Compound & Space group & System & Theory & Remark & Result \\
\hline
fluorinated m-HfO2(-111) at a coverage of 18.3 F atoms nm⁻² & - & surface F atom (bonded to Hf; 0.5 Å below the adsorbate-free surface's top heavy atom) beside intact adsorbed H2S, coverage 0.76 per nm² & HSE06 ΔSCF on r²SCAN+rVV10 geometries & its lab check passed, but had no case like this; the surface is metastable, as it has a lower form; a bond of the surface opens & core-level F 1s binding energy (from the vacuum level of the adsorbate-free surface, calibrated to one measured line) 691.15 eV \\
zinc-blende SiGe & F-43m & Ga on Si's site next to interstitial H, an ordered alloy, net spin 1 μB at charge -1 and 0 μB at charge -2, in a metastable form at charge -1 & DD-r²SCAN + one-dimensional multiphonon theory with HSE06 coupling & one charge is never the lowest (negative U); the pair isn't bound at some charges; depends on the cell's size; other routes probably dominate; such values missed their lab check badly, and real capture can be far faster & direct multiphonon capture cross-section at 300 K (electron capture at charge -1) 3.5e-23 cm² \\
gaseous WCp(CO)2 & - & name: dicarbonyl(cyclopentadienyl)tungsten & binary-encounter-Bethe (BEB) theory on G0W0 levels//ωB97X-D3(BJ) & not checked against measurements; a ground state's spin is unsure & total electron-impact ionization cross section at 50 eV 22.8 Å²; total electron-impact ionization cross section at 70 eV 24.1 Å²; total electron-impact ionization cross section at 100 eV 23.5 Å²; total electron-impact ionization cross section at 200 eV 18.8 Å²; total electron-impact ionization cross section at 500 eV 11.2 Å²; total electron-impact ionization cross section at 1000 eV 6.81 Å² \\
amorphous oxide with a metal composition of In:Ga:Zn = 1:1:2 & - & O atom (bonded to 1 Ga and 2 Zn; 1.60 Å from the defect) at interstitial H (charge +1; as a hydroxyl; nearest metals Ga at 2.5 Å, In at 2.7 Å, Zn at 2.7 Å, Zn at 2.7 Å and Zn at 2.9 Å) & DFT (r2SCAN) & such values missed their lab check; a learned potential made the glass & quadrupole coupling C_Q of ¹⁷O -2.63 MHz; field-gradient asymmetry η 0.73 \\
2H-AlN & - & pair made of Ca at the Al position and Ca at the Al position (Ca_Al–Ca_Al), charge -1, spin 1/2, about Cs symmetry, nucleus: Al with 4 N at 1.84 to 1.91 Å, 2.99 Å from the atom with the most spin & r²SCAN on HSE06 geometries & - & quadrupole coupling eQVzz/h of ²⁷Al -3.91 MHz; net spin on the atom (in its Voronoi cell) -0.002 electrons \\
octahedral-to-trigonal-bipyramidal coordination change from singlet [MgBr(H2O)5]⁺ to singlet [MgBr(H2O)4]⁺ in water & - & balanced by liquid water & PBE0-D3(BJ)/SMD//B3LYP-D4 with no outer waters & not checked against measurements & standard Gibbs energy change at 25 °C 11.7 kJ/mol \\
HfZrO4 & Pc & La on Hf's site next to N on O's site, an ordered alloy, in its lowest form at each charge & DFT (r2SCAN) & the pair may not be bound; its two charges lie on unlike sites or axes; not checked against measurements & transition level above valence band (0/-2) 1.52 eV; pressure coefficient of the transition level's height above the valence band (0/-2) 12 meV/GPa; pressure coefficient of the transition level's depth below the conduction band (0/-2) 1 meV/GPa \\
orthorhombic (Pca2_1) HfO2(001) ferroelectric capacitor with Mo(110) electrodes at zero bias & - & 8 cation planes thick, bcc Mo strained to fit the film, abrupt single-domain model, polarization counted from cubic fluorite, with 1/2 O added and 1/2 H added for each outermost cation at its top interface, polarized toward the top interface, at the interface that the polarization points toward & r²SCAN+rVV10 & not checked against measurements & areal density of contacts from the film's H to the electrode's Mo 6.4 per nm²; shortest length of contacts from the film's H to the electrode's Mo 1.78 Å; mean length of contacts from the film's H to the electrode's Mo 1.95 Å; areal density of contacts from the film's O to the electrode's Mo 21.7 per nm²; shortest length of contacts from the film's O to the electrode's Mo 2.09 Å; mean length of contacts from the film's O to the electrode's Mo 2.22 Å \\
RuCl2(CO)3 on B/Ru(0001) at an B precoverage of 23.9 atoms/nm² & - & 1.59 nm² cell & optB88-vdW//rev-vdW-DF2 & the same calculation in rev-vdW-DF2 missed its lab check on clean surfaces; an adsorbed state may be short-lived; it may split as it lands; the search may have missed a lower arrangement of the layer; the clean surface's cell may differ in width & change in adsorption energy from the clean surface (positive if weaker) 1.94 eV \\
aqueous cleavage of the Si-N bond of Si(OPO(OH)2)(OH)2-NHSiH3 (a cluster model of nitride in phosphoric acid) by HO2⁻ (keeping its O-O bond) & - & 3 further explicit waters, etchant at 1 mol/L, associative path & r²SCAN-D4/SMD//B3LYP-D4 & this method missed its lab check & Gibbs energy of the reactant complex relative to the separated reactants (25 °C) -97.5 kJ/mol; Gibbs energy of the first transition state relative to the separated reactants (Si-O forms and 2 H transfers, 25 °C) -52.5 kJ/mol; Gibbs energy of the intermediate relative to the separated reactants (adduct, 25 °C) -83.3 kJ/mol; Gibbs energy of the second transition state relative to the separated reactants (Si-N breaks, 25 °C) -67.5 kJ/mol; Gibbs energy of the product complex relative to the separated reactants (25 °C) -113.4 kJ/mol \\
zinc blende GaN with As on 4.17% of the anion sites & - & stress-free, Ga48N46As2 cell & r²SCAN+rVV10 & - & volume per cation site 23.33 Å³ \\
pristine molybdenum (110) substrate & - & C atom (bonded to 3 H and Al) of intact adsorbed AlMeCl2, coverage 0.89 per nm² & r²SCAN ΔSCF on r²SCAN+rVV10 geometries & not checked against measurements; at best metastable, as a reacted form is lower; a charge-transfer final state, so the main line may lie higher & core-level C 1s binding-energy shift (relative to C bonded to 3 H and Al in gaseous AlMeCl2, after adding the adsorbate-free surface's work function) -2.40 eV; final-state (screening) part of the C 1s shift (relative to C bonded to 3 H and Al in gaseous AlMeCl2, after adding the adsorbate-free surface's work function) -1.98 eV \\